Task: estimate the rev-vdW-DF2 result for an ordered monolayer of the thiol C6H6S (R-SH → RS* + ½ H2, R = phenyl) on bare Pd(111) (3.81 molecules per nm², 2 per cell) (remark: r2SCAN+rVV10's magnetism here may be an artefact).
Answer: avg. no. of bonds to substrate 3 per molecule and average length of the bonds between the molecule's sulfur and surface palladium 2.43 Å

Task: estimate the HSEsol result for the V_Zn–Ag_Zn center in wurtzite zinc oxide (space group P63mc) (charge-state-specific ground-state geometry) (remark: not checked against measurements).
Answer: defect relaxation volume in charge state -2 at E_F = E_VBM 5.3 Å^3, V_rel (q = -2, E_F = CBM) 0.6 Å^3, dE_f/dε_∥ ((001) biaxial strain, tension positive, charge state -2, E_F = E_VBM) -63 meV/%, strain derivative of the defect formation energy for uniaxial stress along [100] (tensile strain positive), charge state -2, E_F at the VBM, minimum over defect orientations -23 meV/% and upper limit over orientations of the formation energy vs. tensile strain slope, uniaxial stress along [100], charge -2, Fermi energy at the valence band edge -14 meV/%

Task: estimate the DFT-HSE06 result for the Zn_Al–C_Al center in sapphire (aluminum oxide) (charge -1, spin 1/2, about C1 symmetry, nucleus: Al with 6 O at 1.75 to 2.12 Å, 3.09 Å from the atom with the most spin).
Answer: local spin population from Voronoi analysis 0.007 electrons, integrated s spin density inside the atomic PAW sphere 0.002 electrons, p-orbital spin population in the atom's PAW sphere 0.003 electrons and d-projected spin magnetization within the atom's PAW sphere 0.001 electrons

Q: What does TASK on r²SCAN+rVV10 geometries give for a shorted capacitor of wurtzite Al0.67Sc0.33N (0001) between Ti-ended TiN(111) electrodes (8 cation planes thick, ordered alloy with zigzag chains of the rarer cation, rock-salt TiN strained to fit the film, abrupt single-domain model, with 1 N removed and 1 O added for each outermost cation at its top interface, at the top electrode) (remark: the same calculation in r2SCAN+rVV10 missed its lab check; the electrode is strained by up to 5.6%; a band edge is near the Fermi level in r2SCAN+rVV10, so carriers may spill into the film; includes any change in the interface's bonding)?
A: The change in electron barrier height on polarisation reversal (pointing away from the electrode minus towards it) is 1.17 eV.

Q: What does ωB97M-V//r²SCAN+rVV10 give for the etch reaction ZnF2(s) + 2 Htfac(g) → Zn(tfac)2(g) + 2 HF(g) (tfac = trifluoroacetylacetonate) of crystalline ZnF2 (space group P42/mnm) (remark: only r2SCAN+rVV10 has a lab check's verdict)?
A: The ΔE_overall per atom removed is 1.49 eV.

Q: What does RPBE//r²SCAN+rVV10 give for the etch step H(g) → H (on its neighbour C), with the surface's C-C parted (the first reaction of H• near the C-C back bond of (*C)2(*CF)CF) on diamond(100)-(2×1), with one F on each dimer atom (1.01 nm² cell) (remark: r2SCAN+rVV10 missed its lab check on barriers; a higher saddle may lie on the way; another bond may react more easily; semilocal DFT tends to lower or remove radicals' barriers)?
A: The activation barrier relative to the adsorbed state is 1.72 eV, the energy of the TS referenced to the separated reactants is 1.74 eV and the reverse activation energy is 0.83 eV.

Q: What does ωB97M-V//ωB97X-D3(BJ) give for the gas-phase ligand exchange Nb(CH3)3F2 + Al(CH3)3 → Nb(CH3)4F + Al(CH3)2F (remark: not checked against measurements)?
A: The H(products) − H(reactants) at 298 K is 30.8 kJ mol⁻¹, the Δ_rG(100 °C, 1 bar) is 33.9 kJ mol⁻¹, the Δ_rG(200 °C, 1 bar) is 33.7 kJ mol⁻¹, the Δ_rG(300 °C, 1 bar) is 33.3 kJ mol⁻¹ and the Δ_rG(400 °C, 1 bar) is 32.7 kJ mol⁻¹.

Task: estimate the rev-vdW-DF2 result for AlI3 adsorbed on (110)-oriented, Al/Rh-terminated RhAl after prior adsorption of 3.0 CH2CHCH2 per nm² (lateral cell area: 1.01 nm²).
Answer: nearest-neighbour Al_ads–Rh_surf distance 2.45 Å, nearest-neighbour I_ads–Rh_surf distance 2.79 Å and longest aluminum-iodine bond length in the adsorbate 2.70 Å

Q: What does r²SCAN+rVV10 give for the etch step *Ga + *NH + HF(g) + NH3(g) → *Ga-F + *NH-H + NH3(g) (HF splitting its H-F bond over Ga and NH, with NH3 as the proton's relay) on NH2- and H-covered (10-10) face of GaN (one NH2 on each topmost gallium, one H on each topmost nitrogen) (0.99 nm² slab model) (remark: not checked against measurements; other bonds change too)?
A: The ΣE(isolated products) − ΣE(isolated reactants) is -0.16 eV, the E(adsorbed products) − E(separated reactants) is -0.94 eV and the energy required to desorb the volatile reaction product is 0.78 eV.

Task: estimate the r²SCAN on r²SCAN+rVV10 geometries result for a C atom (in C12H29N3Ta; bonded to 3 H and C; one of 7 alike) of the adsorbed product of the step Ta(NtBu)(NEt2)3 → Ta(NtBu)(NEt2)2* + NEt2* on clean (100)-oriented TiN surface (0.86 nm⁻² coverage) (remark: the product may have lower forms).
Answer: Bader atomic charge q(C) in the electronic ground state 0.00 e and full span of initial-state C 1s XPS shifts within the set of like atoms (highest − lowest) 0.36 eV

Task: estimate the harmonic transition-state theory on optB88-vdW//rev-vdW-DF2 result for the reaction CH2NH* → CH2N* + H* on Sc/Si-terminated ScSi(010) (axes c < a < b) (remark: the same calculation in rev-vdW-DF2 missed its lab check on barriers).
Answer: log10 of the forward rate coefficient in s⁻¹ at 200 °C 3.1, log10 of the forward rate coefficient in s⁻¹ at 300 °C 4.9, log10 of the forward rate coefficient in s⁻¹ at 400 °C 6.1, log10 of the backward rate constant in site⁻¹ s⁻¹ at 300 °C and unit coverages 1.6 and log10 of the reactive sticking coefficient at 300 °C 0.0

Q: What does r²SCAN+rVV10 with HSE06 band edges give for C on Se's site in cristobalite-like GeSe2 (space group I-42d) (remark: a charge may not be stable; a further charge may be stable)?
A: The most positive stable charge is 2 e.

Q: What does DD-RSH-CAM give for Si_Se in cubic ordered Mg0.25Zn0.75Se (space group P-43m) (chemically ordered alloy)?
A: The emission FWHM at 300 K for hole capture in charge state -1 is 0.37 eV.

Task: estimate the harmonic transition-state theory on optB88-vdW//rev-vdW-DF2 result for I transfer from adsorbed SiI2N(C(CH3)(NCH(CH3)2))(CH(CH3)2) to the Co/Si-terminated CoSi(100) surface (forming SiIN(C(CH3)(NCH(CH3)2))(CH(CH3)2)* and I*) (remark: the same calculation in rev-vdW-DF2 missed its lab check on barriers; close to its periodic image, so may depend on the cell's size).
Answer: log10 of the forward rate coefficient in s⁻¹ at 200 °C 11.2, log10 of the forward rate coefficient in s⁻¹ at 300 °C 11.4, log10 of the forward rate coefficient in s⁻¹ at 400 °C 11.6 and log10 of the backward rate constant in site⁻¹ s⁻¹ at 300 °C and unit coverages 6.4

Q: What does LAK on r²SCAN geometries give for an O atom (bonded to 1 In and 3 Zn; 3.91 Å from the defect) at an O vacancy (charge 0; the missing O was bonded to 2 In and 2 Zn; nearest metals In at 1.7 Å, Zn at 1.9 Å, Zn at 2.1 Å, In at 2.9 Å and Zn at 3.2 Å) in non-crystalline In-Zn oxide of metal composition In:Zn = 1:5 (remark: such values missed their lab check; a learned potential made the glass; it may ionize in a larger cell)?
A: The electric quadrupole coupling constant C_Q of the O-17 nucleus is 1.45 MHz.

Q: What does DFT-r2SCAN give for Co on Ti's site at the top of the slip by 1/3[-12-10] on (10-10) in Ti (space group P63/mmc) (remark: this method probably overstates the magnetism)?
A: The nearest-neighbor distance of Co on the site nearest the fault plane is 2.46 Å and the shortest bond length of Co in the bulk-like region away from the fault is 2.604 Å.

Q: What does DFT-HSE06 give for H_i in a-In-W-Zn-O (In:W:Zn = 3:1:2) (sample #3, 155 atoms) (remark: a learned potential made the glass; not checked against measurements; the RPA puts such levels lower in energy)?
A: The energy below the CB edge at which the formation energies of the most stable +1 site and the most stable -1 site cross (hydride only for charge -1) is -0.51 eV and the energy of the conduction band minimum relative to the (+1/-1) transition level, between each charge state's most favourable site is -0.13 eV.

Q: What does RPBE give for diffusion of the Si self-interstitial along the coincidence interface of Si-terminated NiSi2(111) with N-terminated TiN(111) (7:12 supercell match, relative rotation 10.9°, with the strain (-2.8% and -2.8%) applied to TiN) (remark: the same calculation in r2SCAN missed its lab check; an idealized interface)?
A: The migration barrier along [-101] is 1.23 eV and the migration barrier along [1-21] is 1.23 eV.

Q: What does harmonic transition-state theory on RPBE//rev-vdW-DF2 give for the reaction Rh(MeCp)(chd)* → Rh(chd)* + (MeCp)* on Rh(111) precovered with 7.6 CO per nm² (1.57 nm² cell, chd: 1,3-cyclohexadiene) (remark: the saddle is mainly another motion than the bond's breaking; may be too fast, as any rise to the separated fragments isn't counted; the reactant is unbound in this method, so this means little)?
A: The log10 of the forward rate coefficient in s⁻¹ at 200 °C is 6.9, the log10 of the forward rate coefficient in s⁻¹ at 300 °C is 7.8 and the log10 of the forward rate coefficient in s⁻¹ at 400 °C is 8.5.

Task: estimate the DFT-PBEsol result for perovskite BaTiO3 with 2 Sr for Ba and 2 Zr for Ti in 8 formula units (one quasi-random cell, stress-free, space group Cm, pseudocubic axes a ≤ b ≤ c) (remark: the same calculation in r2SCAN+rVV10 missed its lab check; the cell is polar, so this may be a frozen ferroelectric's response).
Answer: soft-mode frequency along the a axis 124 cm^-1, soft-mode wavenumber along b 124 cm^-1, frequency of the c-polarised soft phonon 132 cm^-1, soft-mode fraction of the ionic dielectric constant along a 0.12, proportion of the ionic dielectric response along b arising from the soft phonon 0.12 and relative contribution of the soft mode to the lattice dielectric constant along c 0.15

Task: estimate the BEEF-vdW on rev-vdW-DF2 geometries result for an ordered monolayer of the thiol C12H23F3S (R-SH → RS* + ½ H2, R = 12,12,12-trifluorododecyl) on (111) face of bare aluminum (3.63 molecules/nm², 1 per cell) (remark: not checked against measurements; a thicker slab binds a little more weakly).
Answer: ΔE_rxn per molecule (vs uncoated surface + gas, negative if favourable) -1.99 eV

Q: What does PBEsol on HSE06 geometries give for the Cl_O–C_O center in monoclinic zirconium dioxide (space group P21/c) (charge -2, spin 1/2, on the O site with 4 Zr at a mean 2.21 Å and the O site with 3 Zr at a mean 2.09 Å, about C1 symmetry, nucleus: Zr with 6 O at 2.11 to 2.28 Å and 1 Cl at 2.41 Å, with the most spin) (remark: not checked against measurements)?
A: The e²qQ/h (⁹¹Zr) is -22.1 MHz.

Q: What does DFT-r2SCAN give for the H_i–V_Si center in alpha-quartz silica (spin state with total moment 0 μB for defect charge -1 and 1 μB for defect charge -2) (remark: a lower electronic state was found; one charge is never the lowest (negative U); such energies were too low in their lab check)?
A: The vertical electron photoionization energy of the defect in charge state -2 is 5.32 eV and the vertical optical emission energy, defect to valence band, charge -2 before capture is 1.29 eV.

Q: What does HSE06 on r²SCAN geometries give for a Zn atom (bonded to 4 O; 3.70 Å from the defect) at an O vacancy (charge +2; the missing O was bonded to 2 Ga and 1 Zn; nearest metals Ga at 2.0 Å, Ga at 2.4 Å, Zn at 2.9 Å, Ga at 3.0 Å and Zn at 3.7 Å) in non-crystalline Ga-Zn oxide of metal composition Ga:Zn = 2:1 (remark: such values missed their lab check; a learned potential made the glass; includes a lasting rearrangement of the glass)?
A: The ⁶⁷Zn quadrupole coupling constant (C_Q) is 23.9 MHz.